Calculated properties

formula & symmetry & case & theory & remark & result \\
\hline
B2 CdCa & #221 & r2SCAN-optimized geometry & LAK + Boltzmann transport with a constant mean free path & the same calculation in r2SCAN missed its lab check & normal Hall coefficient at 295 K (low field, negative for n-type conduction) 0.422 ×10⁻¹⁰ m³/C \\
tetragonal CaAl$_{4}$ & #139 & r2SCAN-optimized geometry & r2SCAN + Boltzmann transport with a constant relaxation time & this method missed its lab check on Hall coefficients for a constant mean free path; the mean Hall coefficient's sign depends on the scattering that is assumed; so anisotropic that a polycrystal's value can lie far from the mean & ordinary Hall coefficient for B ∥ a and ω$_{cτ}$ ≪ 1 at 295 K (R$_{H}$ < 0 for electrons) 2.69 ×10⁻¹⁰ m³/C; weak-field ordinary Hall constant at 295 K for a c-axis field (positive if hole-like) 0.832 ×10⁻¹⁰ m³/C; low-field ordinary Hall constant at 295 K, averaged over field directions (positive if hole-like) 2.07 ×10⁻¹⁰ m³/C \\
orthorhombic In$_{3}$Ir & #62 & geometry optimized at the r²SCAN level, axis convention c < a < b & r2SCAN + SOC + Boltzmann transport with a constant mean free path & the same calculation in r2SCAN missed its lab check & ordinary Hall coefficient for B ∥ a and ω$_{cτ}$ ≪ 1 at 295 K (R$_{H}$ < 0 for electrons) 0.357 ×10⁻¹⁰ m³/C; ordinary R$_{H}$ at 295 K (H ∥ b, low-field limit, negative if electron-like) 2.40 ×10⁻¹⁰ m³/C; weak-field ordinary Hall constant at 295 K for a c-axis field (positive if hole-like) 3.98 ×10⁻¹⁰ m³/C; low-field ordinary Hall constant at 295 K, averaged over field directions (positive if hole-like) 2.24 ×10⁻¹⁰ m³/C \\
hcp Hf & - & r2SCAN-optimized geometry & r2SCAN + SOC + Boltzmann transport with a constant mean free path & the same calculation in r2SCAN missed its lab check & ordinary Hall coefficient for B ∥ a and ω$_{cτ}$ ≪ 1 at 295 K (R$_{H}$ < 0 for electrons) -2.19 ×10⁻¹⁰ m³/C; weak-field ordinary Hall constant at 295 K for a c-axis field (positive if hole-like) 0.305 ×10⁻¹⁰ m³/C; low-field ordinary Hall constant at 295 K, averaged over field directions (positive if hole-like) -1.36 ×10⁻¹⁰ m³/C \\
cubic BiAuCa & #216 & - & PBEsol + Boltzmann transport with electron-phonon scattering & the same calculation in r2SCAN missed its lab check on Hall coefficients for a constant mean free path; without dispersion, so weakly bound layers or chains may lie too far apart & normal Hall coefficient at 295 K (low field, negative for n-type conduction) -42.3 ×10⁻¹⁰ m³/C; phonon-limited Hall mobility μ$_{H}$ at 295 K 180 cm²/Vs \\
tetragonal Ta$_{5}$Sb$_{4}$ & #87 & r2SCAN-optimized geometry & r2SCAN + Boltzmann transport with a constant mean free path & this method missed its lab check; a component's sign depends on the scattering that is assumed & ordinary Hall coefficient for B ∥ a and ω$_{cτ}$ ≪ 1 at 295 K (R$_{H}$ < 0 for electrons) 0.328 ×10⁻¹⁰ m³/C; weak-field ordinary Hall constant at 295 K for a c-axis field (positive if hole-like) -14.6 ×10⁻¹⁰ m³/C; low-field ordinary Hall constant at 295 K, averaged over field directions (positive if hole-like) -4.64 ×10⁻¹⁰ m³/C \\
hexagonal TiBaS$_{3}$ & #194 & r2SCAN-optimized geometry & r2SCAN + SOC + Boltzmann transport with a constant mean free path & the same calculation in r2SCAN missed its lab check; its Fermi surface is small, so slight doping could change this greatly; it has a gap, or nearly one, in some functional, so may be no metal; a component's sign depends on the scattering that is assumed; may not be converged & ordinary Hall coefficient for B ∥ a and ω$_{cτ}$ ≪ 1 at 295 K (R$_{H}$ < 0 for electrons) -94.7 ×10⁻¹⁰ m³/C; weak-field ordinary Hall constant at 295 K for a c-axis field (positive if hole-like) 187 ×10⁻¹⁰ m³/C; low-field ordinary Hall constant at 295 K, averaged over field directions (positive if hole-like) -0.875 ×10⁻¹⁰ m³/C \\
tetragonal Tl$_{2}$Hg$_{2}$Ba & #136 & r2SCAN-optimized geometry & LAK + Boltzmann transport with a constant relaxation time & the same calculation in r2SCAN missed its lab check on Hall coefficients for a constant mean free path; the mean Hall coefficient's sign depends on the scattering that is assumed & ordinary Hall coefficient for B ∥ a and ω$_{cτ}$ ≪ 1 at 295 K (R$_{H}$ < 0 for electrons) -0.473 ×10⁻¹⁰ m³/C; weak-field ordinary Hall constant at 295 K for a c-axis field (positive if hole-like) 0.298 ×10⁻¹⁰ m³/C; low-field ordinary Hall constant at 295 K, averaged over field directions (positive if hole-like) -0.216 ×10⁻¹⁰ m³/C \\